Ge at the (10-12)[1-210] symmetric tilt grain boundary in hcp Ru, one solute atom per 0.69 nm² | DFT-PBEsol (remark: the same calculation in r2SCAN missed its lab check) | min E_seg vs. substitutional solute in bulk Ru (E_seg < 0: segregation favored): -0.84 eV
amorphous oxide of In and Zn in the atomic ratio 1:3, O atom (bonded to 4 Zn; 3.08 Å from the defect) at an O vacancy (charge +2; the missing O was bonded to 1 In and 3 Zn; nearest metals Zn at 2.2 Å, Zn at 2.2 Å, In at 2.6 Å, Zn at 2.6 Å and Zn at 3.5 Å) | HSE06 on r2SCAN geometries (remark: such values missed their lab check; a learned potential made the glass) | C_Q (e²qQ/h) of ¹⁷O: 3.32 MHz